Calculated properties

Q: What does PBE give for PbZnSe$_2$ in P3m1 (at a pressure of 4 GPa)?
A: The mean electron mass is 0.33 electron masses.

Q: What does AM05 give for Ni9Al3C in P4/mmm (at 9 GPa)?
A: The density of states within about 0.4 eV of the Fermi level is 0.614 states/eV per atom.

Q: What does r2SCAN give for Ba$_2$OsGaO$_6$ in Fm$\bar{3}$m (remark: not the ground state)?
A: The mean electron mass is 1.22 electron masses.

Task: estimate the PBE result for ordered Ta$_{0.4}$Nb$_{0.6}$N in P$\bar{6}$m2 ((0001)-plane biaxial strain: -0.75%).
Answer: energy relative to the unstrained cell 2.911 meV/atom and mean in-plane stress, positive in tension -5.780 GPa

Task: estimate the SevenNet-0 (machine-learned potential) result for NbSi$_4$C$_5$ in I$\bar{4}$m2 (+0.5% [001] uniaxial strain).
Answer: energy relative to the unstrained cell 0.149 meV/atom and uniaxial stress, positive in tension 0.847 GPa

Q: What does PBEsol give for CuTaO$_3$ in R$\bar{3}$c?
A: The energy of formation is -2.07 eV per atom.

Q: What does RPBE give for a sheet of Bi3SbSe2Te4 (remark: doubtful)?
A: The electron affinity is 4.56 eV.

Q: What does PBEsol give for ordered TiAl$_{0.5}$Ga$_{0.5}$O$_3$ in R3?
A: The density of states within about 0.2 eV of the Fermi level is 0.510 states/eV per atom, the spin polarisation near the Fermi level is 99.89 % and the largest spin moment on one atom is 0.869 μB.

Q: What does PBEsol give for Cu$_3$O$_4$ in Fd$\bar{3}$m (same cell size and shape as Co$_3$O$_4$)?
A: The mean distance to the nearest neighbour is 1.868 Å and the mean distance from the Cu site to its first shell of neighbours is 1.907 Å.

Q: What does PBE give for SnSiO4 in P21?
A: The mean electron mass is 0.67 electron masses.

Measurements on LiNbO3 (hexagonal, R3c) find a formation enthalpy of -1365.2 kJ/mol (298 K).
Task: estimate the MACE-MPA-0+D3(BJ) (machine-learned potential) result for paraelectric LiNbO$_3$.
Answer: energy of formation -2.64 eV per atom

Task: estimate the MS2 result for AgCu$_2$Al in Cmmm (remark: doubtful: it includes the strain energy of another functional's geometry).
Answer: energy of formation -0.07 eV per atom

Task: estimate the LDA result for ReB4 in Immm (+0.75% biaxial strain in the (010) plane).
Answer: density of states within about 0.2 eV of the Fermi level 0.212 states/eV per atom

Q: What does r2SCAN give for RuVCN in P3m1 (same cell size and shape as RuMoCN)?
A: The calculated band gap is 0.00 eV.

Task: estimate the PBEsol result for Pb$_2$TiSnO$_6$ in Pmm2.
Answer: volume 13.5 Å³ per atom

Q: What does PBE give for Sr$_2$ZrPbO$_6$ in C2/m (remark: doubtful)?
A: The hole mass (harmonic mean over directions) is 2.274 m_e.

Task: estimate the PBEsol result for ScPb$_2$TaO$_6$ in Amm2 (-1% [001] uniaxial strain).
Answer: calculated band gap 2.72 eV

Task: estimate the PBE+D3(BJ) result for VWS₂Se₂ in P3m1, no. 156.
Answer: density of states within about 0.2 eV of the Fermi level 0.292 states/eV per atom, spin polarisation near the Fermi level -36.60 % and largest spin moment on one atom 0.733 μB

Q: What does PET-OMAD-S (machine-learned potential) give for CSi$_{15}$ in Amm2 (remark: without LO-TO splitting)?
A: The top optical phonon is 665 cm⁻¹.

Task: estimate the LDA result for cubic Na$_3$SbSe$_4$ in I$\bar{4}$3m.
Answer: calculated smallest direct gap 0.776 eV

Task: estimate the PET-OMAD-S (machine-learned potential) result for In2AlPAs2 in P3m1 (remark: without LO-TO splitting).
Answer: top optical phonon 350 cm⁻¹

Q: What does r²SCAN+rVV10 give for YPbPS in P4/mmm ((001)-plane biaxial strain: -3%)?
A: The volume is 23.0 Å³ per atom.

Task: estimate the PBE result for InSb2AlN4 in P3m1.
Answer: density of states within about 0.2 eV of the Fermi level 0.411 states/eV per atom

Q: What does HSE06+D3(BJ) give for an isolated sheet of CuTe$_2$Cl (biaxial in-plane strain ε = +3.6%)?
A: The electron affinity is 4.03 eV.